the reaction IrCp(CO)2* → Ir(cyclo[CCHCHCHCH])(CO)2* + H* on Ir(111) precovered with 5.0 O per nm² (1.61 nm² cell) was studied in r2SCAN+rVV10//rev-vdW-DF2 (remark: the same calculation in rev-vdW-DF2 missed its lab check on clean surfaces' barriers; an adsorbate's ring lies on the surface, and has nearly left its metal), where its E_a from the adsorbed reactant equals 0.53 eV.